{"compound": "Ir(111) (clean surface)", "system": "surface Ir atom (bonded to 9 Ir, and to Ti of the adsorbate; 0.1 Å above the adsorbate-free surface's top heavy atom) beside intact adsorbed TiBr4, coverage 0.98 × 10¹⁴ cm⁻²", "method": "r2SCAN ΔSCF on r2SCAN+rVV10 geometries", "remark": "its lab check passed, but had no case like this", "Ir 4f7/2 core-level binding energy relative to E_F (calibrated against one experimental peak) [eV]": 60.50, "Ir 4f7/2 relative binding energy (substrate line set to zero) [eV]": -0.31, "initial-state contribution to the substrate-referenced iridium 4f7/2 binding-energy shift [eV]": -0.53, "Ir 4f7/2 XPS shift due to final-state effects, measured from the substrate's own peak [eV]": 0.22}